When cleavage along the (11-22) plane of aluminium nitride (P63mc) (wurtzite structure, corrugated cleavage surface, 0.31 Å interlock between the halves, Al and N terminations) is calculated with r2SCAN meta-GGA (remark: may depend on the slab's thickness; this cut was chosen for its relaxed work, and a flat one may break fewer bonds), the maximum local magnetic moment at large rigid separation is 0.60 μ_B.
When a suspended 0.87 nm diameter [0001]-oriented nanowire of tantalum disilicide (P6222) (27 atoms per unit cell, composition Ta9Si18) is calculated with r2SCAN meta-GGA (remark: partly reconstructed from the ideal cut; magnetic here, unlike the bulk, perhaps spuriously), the largest atomic moment, m_max is 0.22 μ_B, the minimum local magnetic moment (negative if antiparallel to the largest) is -0.01 μ_B and the sum of local magnetic moments per 27-atom cell is 0.53 μ_B.
We ran PBEsol on rescaled r2SCAN geometries on a suspended 0.76 nm diameter [001]-oriented nanowire of dinickel silicide (Pnma) (30 atoms per unit cell, composition Ni20Si10) and found that its largest atomic moment, m_max is 0.16 μ_B, its minimum local magnetic moment (negative if antiparallel to the largest) is 0.00 μ_B and its sum of local magnetic moments per 30-atom cell is 1.10 μ_B.
We ran PBEsol on rescaled r2SCAN geometries on a substrate-free layer, 1.21 nm thick, parallel to the (110) plane of metallic rhodium (Fm-3m) (slab of 9 atomic layers, ordered H adlayer (9.8 atoms/nm²) on the top surface) (remark: functionals differ widely on its moments) and found that its largest atomic moment, m_max is 0.00 μ_B.